formula & space group & case & theory & surface energy [J/m2] \\
\hline
Cs2HgCl4 & Pnma & (102) surface & r2SCAN+rVV10 & 0.22 \\
TaW2Co2NiB3 & Pnma & (120) surface, no spin & r2SCAN & 3.55 \\
NiTe & R3m & (10-10) surface, no spin & r2SCAN & 0.57 \\
Ti$_2$Ru$_3$Ga$_2$ & I4/mmm & (0 0 1) facet & r2SCAN & 1.28 \\